formula & space group & case & functional & remark & ⁹¹Zr anisotropic hyperfine coupling constant b (A∥ = a + 2b) [MHz] \\
\hline
monoclinic ZrO₂ & #14 & Ca-Ta pair (Ca_Zr–Ta_Zr), charge -2, spin 1/2, about C1 symmetry, nucleus: Zr with 7 O at 1.98 to 2.34 Å, 3.9 Å from the atom with the most spin & DD-PBE0 on HSE06 geometries & hardly checked against measurements for such a metal; the isotropic part lacks core polarization & 1.31 \\
HfZrO4 & Pc & C on O's site next to Y on Hf's site, polar orthorhombic phase, Hf and Zr in alternate (001) planes, charge 0, spin 1/2, on the O site with 2 Hf and 2 Zr at a mean 2.19 Å, about C1 symmetry, nucleus: Zr with 7 O at 1.99 to 2.28 Å, 4.54 Å from the atom with the most spin & PBEsol on HSE06 geometries & this charge is never the stable one; the isotropic part lacks core polarization & -1.20 \\
zircon (ZrSiO₄) & - & Al-F pair (Al_Si–F_O), charge -1, spin 1/2, about Cs symmetry, nucleus: Zr with 7 O at 2.16 to 2.34 Å and 1 F at 2.25 Å, with the most spin & PBEsol on HSE06 geometries & hardly checked against measurements for such a metal; the orbital term is left out, and may be large; the isotropic part lacks core polarization & 19.8 \\